First-principles data

[HSE] Mo8C3P (P422, no. 89): calculated Eg = 0.0 eV
[HISS] (010)-oriented Zn2MgRb2Se4 surface (C2/m, no. 12), 8.0 Å film: ionization energy = 5.3 eV
[HSE] TiCaGeO5 (C2/c, no. 15), vanadium incorporated on the Ti sublattice, 1 in 4: calculated gap between the highest occupied and lowest unoccupied levels = 3.289 eV, net spin magnetisation per cell = 1 Bohr magnetons, maximum local spin moment = 0.846 Bohr magnetons
[LDA] Cr3NaO8 (C2/m, no. 12), P incorporated on the O sublattice (site 3 of 3), 1 in 24 (remark: doubtful: it includes the strain energy of another functional's geometry): substitution energy = 5.2 eV
[HSE] K3AuBr2 (Immm): a-axis lattice constant = 4.740 Å, unit cell dimension b = 6.732 Å, lattice constant c = 14.33 Å, ρ = 3.443 g/cm3, nearest-neighbor distance averaged over all atoms = 3.332 Å, average distance from K to its 6 nearest neighbors = 3.365 Å
[PET-OMAD-S (machine-learned potential)] MoW6 (C2/m, no. 12): bulk modulus K = 290 GPa
[r²SCAN] Ni3Co4 (P6_3/m, no. 176), neutral Ni-on-Co antisite (next to 7 Co and 5 Ni), 28-atom cell: mean radial displacement of the defect's first coordination shell (positive outward) = 0.000 Å, largest host-atom relaxation distance = 0.020 Å
[GGA-PBEsol] Sn3GaIn12 (P4/mmm, no. 123), neutral Sn-on-In antisite (site 5 of 5), 32-atom cell, from the pure elements: defect formation enthalpy ΔHf = -0.1 eV